Within r2SCAN, Zr2AuGa2 [C2/m] is found to have a mean atoms-in-molecules (AIM) charge on Zr of 1.45 e, a mean atoms-in-molecules (AIM) charge on Au of -1.50 e and a mean atoms-in-molecules (AIM) charge on Ga of -0.70 e.